Simulation summary

| Formula | Symmetry | System | Functional | Remark | Result |
|---|---|---|---|---|---|
| alpha-Al₂O₃ | - | defect pair of a silicon dopant on an aluminum site and a silicon dopant on an aluminum site (Si_Al–Si_Al), charge -1, spin 1/2, about C3 symmetry, nucleus: O with 1 Si at 1.79 Å and 3 Al at 1.85 to 2.03 Å, 1.79 Å from the atom with the most spin, mean of 3 alike | r2SCAN on HSE06 geometries | this charge is never the stable one; in a test radical the isotropic part was over 25% off the all-electron value | Fermi contact hyperfine coupling a_iso of ¹⁷O -71.3 MHz; electron–nuclear dipolar coupling constant T for ¹⁷O (A∥ = A_iso + 2T) -11.1 MHz |
| ordered Hf₀.₅Zr₀.₅O₂ | No. 7 | defect pair of an interstitial hydrogen atom and an aluminum dopant on a hafnium site (Hᵢ–Al_Hf), polar orthorhombic phase, Hf and Zr in alternate (001) planes, charge -1, spin 1/2, about C1 symmetry, nucleus: O with 2 Hf at 2.03 to 2.16 Å and 1 Zr at 2.12 Å, 3.52 Å from the atom with the most spin | PBEsol on HSE06 geometries | this charge is never the stable one | Fermi contact hyperfine coupling a_iso of ¹⁷O -16.1 MHz; electron–nuclear dipolar coupling constant T for ¹⁷O (A∥ = A_iso + 2T) -2.51 MHz; ¹⁷O NQCC 1.40 MHz; net unpaired spin inside the atomic Voronoi polyhedron 0.043 electrons |
| monoclinic O₂Zr | - | technetium dopant on a zirconium site (Tc_Zr), charge +1, spin 1, about C1 symmetry, nucleus: O with 1 Tc at 2.13 Å, 3 Zr at 2.20 to 2.31 Å and 1 O at 2.42 Å, 2.13 Å from the atom with the most spin | DD-PBE0 on HSE06 geometries | - | Fermi contact hyperfine coupling a_iso of ¹⁷O 1.48 MHz; electron–nuclear dipolar coupling constant T for ¹⁷O (A∥ = A_iso + 2T) 3.26 MHz; ¹⁷O NQCC -4.26 MHz; net unpaired spin inside the atomic Voronoi polyhedron -0.001 electrons |
| monoclinic HfO₂ | - | defect pair of an interstitial copper atom and an indium dopant on a hafnium site (Cuᵢ–In_Hf), charge -1, spin 1/2, about C1 symmetry, nucleus: O with 4 Hf at 2.12 to 2.30 Å, 2.89 Å from the atom with the most spin | HSE06 | this charge is never the stable one | Fermi contact hyperfine coupling a_iso of ¹⁷O -15.3 MHz; electron–nuclear dipolar coupling constant T for ¹⁷O (A∥ = A_iso + 2T) -7.50 MHz; ¹⁷O NQCC -0.47 MHz; asymmetry of the EFG tensor 0.39; net unpaired spin inside the atomic Voronoi polyhedron 0.067 electrons; s-orbital spin population in the atom's PAW sphere 0.002 electrons |
| monoclinic Ga₂O₃ | - | defect pair of the gallium self-interstitial and a magnesium dopant on a gallium site (Gaᵢ–Mg_Ga), charge +1, spin 1/2, on the Ga site with 6 O at a mean 2.00 Å, about C1 symmetry, nucleus: O with 4 Ga at 1.91 to 2.19 Å, 2.92 Å from the atom with the most spin | DD-PBE0 on HSE06 geometries | this charge is never the stable one | Fermi contact hyperfine coupling a_iso of ¹⁷O -78.1 MHz; electron–nuclear dipolar coupling constant T for ¹⁷O (A∥ = A_iso + 2T) -9.76 MHz; ¹⁷O NQCC -2.81 MHz; net unpaired spin inside the atomic Voronoi polyhedron 0.068 electrons |